Simulation summary

[DFT (r2SCAN)] Zr5Sn3Se (P63/mcm), (0001) surface, ending in ZrSe (out of Zr2Se) over Zr3Sn3: work function Φ = 3.74 eV
[DFT (r2SCAN)] (10-10) HfCo6Ge6 surface (P6/mmm, #191), terminated by a half-occupied layer of Ge, with 4 Co beneath: work function Φ = 4.91 eV
[DFT (r2SCAN)] (001) SrAg2GeSi surface (I4mm, #107), terminated by 2 Ag, with Si beneath: work function Φ = 3.67 eV
[DFT (r2SCAN)] platinum monoboride (PtB) (P-3m1, #164), (0001) surface, Pt-terminated, with B beneath: work function Φ = 4.69 eV
[DFT (r2SCAN)] (011) TaW2Mo surface (Immm, #71), W-terminated, with Ta beneath: work function Φ = 4.08 eV
[DFT (r2SCAN)] (101) Rh2CoSn surface (I4/mmm, #139), Sn-terminated, with Rh beneath: work function Φ = 4.47 eV
[DFT (r2SCAN)] (010) SrMg9Ga3 surface (C2/m, #12), terminated by 2 Mg, with 2 Mg and 2 Ga beneath: work function Φ = 3.70 eV
[DFT (r2SCAN)] YPdAl2 (Cmcm), (021) surface, ending in Y over Al: work function Φ = 3.57 eV
[DFT (r2SCAN)] (010) Sc3Ge7 surface (Cmmm, #65), terminated by 2 Ge, with ScGe beneath: work function Φ = 4.48 eV
[DFT (r2SCAN)] NiCu3 (Pmmm), (001) surface, ending in Cu over Cu and Ni: work function Φ = 4.10 eV
[DFT (r2SCAN)] Li2PtIn (F-43m), (111) surface, ending in Li over Pt: work function Φ = 2.72 eV
[DFT (r2SCAN)] (100) Ho3FeB7 surface (Cmcm, #63), Ho3FeB7-terminated, with Ho3FeB7 beneath: work function Φ = 3.82 eV
[DFT (r2SCAN)] (100) Co7NiSi16 surface (Fm-3m, #225), terminated by 8 Si, with 4 Co beneath: work function Φ = 4.82 eV
[DFT (r2SCAN)] (100) TiWCu surface (P4/nmm, #129), terminated by a half-occupied layer of TiWCu, with TiWCu beneath: work function Φ = 3.87 eV
[DFT (r2SCAN)] (20-1) monoclinic nickel diphosphide surface (C2/c, #15), P-terminated, with Ni beneath: work function Φ = 4.96 eV
[DFT (r2SCAN)] (01-1) GaV2O5 surface (P-1, #2), Ga-terminated, with a half-occupied layer of O, O and V beneath: work function Φ = 4.93 eV
[DFT (r2SCAN)] (100) SrIrIn6 surface (Pmma, #51), terminated by a half-occupied layer of In, with In beneath: work function Φ = 4.27 eV
[DFT (r2SCAN)] (10-11) Au2Ga2Sn surface (P63/mmc, #194), GaSn-terminated, with Au beneath: work function Φ = 4.34 eV
[DFT (r2SCAN)] (101) Li2LaTa2O7 surface (I4/mmm, #139), O-terminated, with La beneath: work function Φ = 1.46 eV
[DFT (r2SCAN)] (100) MgZrZnGa surface (Pmmm, #47), ZnGa-terminated, with MgZr beneath: work function Φ = 3.76 eV
[DFT (r2SCAN)] Zr3PdPt2In2Ga (Amm2), (102) surface, ending in 2 Pt over 2 Zr: work function Φ = 4.17 eV
[DFT (r2SCAN)] (100) L21 Ni2TiSn surface, terminated by 2 Ni, with TiSn beneath: work function Φ = 4.52 eV
[DFT (r2SCAN)] LaPdO3 (Pnma), (010) surface, ending in half a plane of O over Pd: work function Φ = 5.36 eV
[DFT (r2SCAN)] (001) TbNiGe3 surface (Cmmm, #65), TbGe-terminated, with NiGe2 beneath: work function Φ = 3.69 eV